Simulation summary

* Ag2ZnSnS4 [I-4]: HSE06 heat of formation -0.49 eV per atom
* Mn2HgSeTe2 [Cm, monoclinic]: r²SCAN (remark: not the ground state) heat of formation -0.52 eV per atom
* ScNiAl2 [Cmcm, orthorhombic]: LDA heat of formation -0.69 eV per atom
* SrBeAsH [P3m1]: HSE06 heat of formation -0.82 eV per atom
* Zn2OS [Pmmn, orthorhombic]: SevenNet-0 (machine-learned potential) heat of formation -0.91 eV per atom
* CdPb3S3Se [Pmmm, orthorhombic]: PET-OMAD-S (machine-learned potential) heat of formation -0.51 eV per atom
* CaPtWO6 [P312]: vdW-DF-C09 heat of formation -2.06 eV per atom
* InGeTe3 [P-31m, trigonal]: TPSS (remark: doubtful: it includes the strain energy of another functional's geometry) heat of formation -0.19 eV per atom